Formula; Symmetry; Case; Theory; Remark; Result
ZnBeTeS; Cm; -; DFT (PBEsol); -; cell volume per atom 20.6 A^3/atom
CaFeNiAs2 (calcium iron nickel arsenide); I-4m2; (100)-oriented surface, t_film = 7.9 Å; r2SCAN meta-GGA; not the ground state; "density of states N(E) averaged over approximately EF ± 0.2 eV 0.395 states/eV per atom; spin polarization ratio near the Fermi energy 38.55 %; maximum spin magnetic moment on a single atom 2.798 Bohr magnetons"
intermetallic Zr4Ru5Ga; P4/mmm; neutral Vac_Ga center, 40-atom host supercell, chemical potentials taken from the elemental phases; SG4; doubtful: it includes the strain energy of another functional's geometry; defect formation energy 3.69 eV
Cs2Zn3S4 (cesium zinc sulfide); Ibam; Ga_Zn center (site 2 of 2), 1/12 substitution; PET-OMat-S+D3(BJ) (machine-learned potential); -; substitutional energy 0.52 eV